DFT results

Formula, Symmetry, System, measured, Functional, Remark, Result
Mo4Se3Te5, Pm, -2% biaxial strain in the (001) plane, -, rev-vdW-DF2, -, calculated min. direct gap 0.782 eV
Co3O4, Fd-3m, -, "ordered moment 3.4 μB (spinel, for Co, neutron diffraction)", HSE03, -, calculated min. direct gap 2.884 eV; largest atomic spin magnetic moment 2.425 Bohr magnetons
InScAl2N4, P-42m, -, -, HSE06, -, calculated min. direct gap 3.615 eV
Hf2ZrSe6, P-31m, 3 GPa, -, HSE06, -, calculated min. direct gap 1.715 eV
CaCd2As2, P-3m1, at the lattice parameters of CaCd2Sb2, -, SCAN, doubtful: the gap is so narrow that the bands may be crossed or inverted, calculated min. direct gap 0.146 eV
tetragonal WO3, P4/ncc, -, "WO3 (P21/c): smallest direct gap 3.5 eV (direct optical gap, photoelectrochemical)", HSE06@PBE, -, calculated min. direct gap 2.382 eV
BaTiO3, Pm, "+1.5% biaxial strain parallel to (001), zero out-of-plane strain", "unstrained BaTiO3 (tetragonal, P4mm): smallest direct gap 3.13 eV (single crystal, 298 K, from k^2 extrapolation, optical absorption edge)", GLLB-SC, -, calculated min. direct gap 4.033 eV
YAlO3, R-3, -, -, HSE03, -, calculated min. direct gap 6.306 eV
HgCd7S6Te2, P3m1, "+2% biaxial strain in the (0001) plane, other dimensions held", -, r²SCAN, doubtful: the gap is so narrow that the bands may be crossed or inverted, calculated min. direct gap 0.028 eV
InGa2AlP4, Cm, -, -, HSE03, -, calculated min. direct gap 1.791 eV
SrCaCd4As4, C2/m, -, -, r²SCAN, -, calculated min. direct gap 0.695 eV
InGaAl2Sb4, Cm, +1% strain applied along the [001] axis, -, TPSS, -, calculated min. direct gap 0.510 eV
Ge3N4, I-43d, -, -, LDA, -, calculated min. direct gap 1.623 eV
sinoite (Si2N2O), -, -1.5% equibiaxial strain in (010), -, PBE0@PBE, -, calculated min. direct gap 7.529 eV
Hf2IrAgSn2, R3m, -, -, SCAN, -, calculated min. direct gap 1.408 eV
Ga4Te2SeS, P3m1, -, -, HSEsol, -, calculated min. direct gap 0.756 eV